HSE06 run on 4H-silicon carbide, Cd_Si, 4H polytype, charge +1, spin 3/2, on the hexagonal site of Si, about C3v symmetry, nucleus: Si with 4 C at 1.86 to 1.89 Å, 1.86 Å from the atom with the most spin, mean of 6 alike (remark: the isotropic part lacks core polarization) finished: ²⁹Si isotropic hyperfine coupling constant = 8.40 MHz, ²⁹Si anisotropic hyperfine parameter b (with A∥ = a + 2b) = -0.38 MHz
DD-PBE0 on HSE06 geometries run on silicon, Bi_Si-Zn_Si complex, charge 0, spin 1/2, about Cs symmetry, nucleus: Si with 4 Si at 2.35 to 2.36 Å, 6.05 Å from the atom with the most spin, mean of 2 alike (remark: probably depends on the cell's size; the isotropic part lacks core polarization) finished: ²⁹Si isotropic hyperfine coupling constant = -4.90 MHz, ²⁹Si anisotropic hyperfine parameter b (with A∥ = a + 2b) = -3.65 MHz